Within PBEsol+SOC, Mn6Ge2P [No. 189] (spin polarization neglected) is found to have an electronic density of states near the Fermi level (within about 0.2 eV) of 1.411 states/eV per atom and an energy referenced to the solution from a ferromagnetic initial guess of 198.3 meV per Mn atom.

Cu3BaO4 [No. 65] (uniaxially strained by -0.75% along [100]) was studied in r²SCAN (remark: doubtful: the run may have ended in a false, metastable or unconverged electronic or spin state), where its electronic density of states near the Fermi level (within about 0.2 eV) equals 0.377 states/eV per atom, its max. atomic spin moment ms equals 0.000 μ_B, its strain-induced change in total energy equals 41.87 meV atom⁻¹ and its σ (uniaxial, tension positive) equals -0.940 GPa.

SnGeS3 [P-31m] was studied in vdW-DF, where its electronic density of states near the Fermi level (within about 0.2 eV) equals 0.465 states/eV per atom.

ZrY3O [No. 221] was studied in MS-PBEl, where its electronic density of states near the Fermi level (within about 0.2 eV) equals 1.266 states/eV per atom.

Within HISS, Pd2CoSn [F-43m] is found to have an electronic density of states near the Fermi level (within about 0.2 eV) of 0.291 states/eV per atom, a spin polarization near the Fermi level of -4.74 % and a max. atomic spin moment ms of 1.982 μ_B.

Within BEEF-vdW, Pt7Fe2 [No. 162] (+1.5% [0001] uniaxial strain, lateral dimensions fixed) is found to have an electronic density of states near the Fermi level (within about 0.2 eV) of 0.892 states/eV per atom, a spin polarization near the Fermi level of -27.92 % and a max. atomic spin moment ms of 3.121 μ_B.

GaIn2Mg3Ba3 [No. 189] was studied in HSE03, where its electronic density of states near the Fermi level (within about 0.2 eV) equals 0.837 states/eV per atom.

Within HSE12s, Al4MgSr [No. 216] is found to have an electronic density of states near the Fermi level (within about 0.2 eV) of 0.464 states/eV per atom.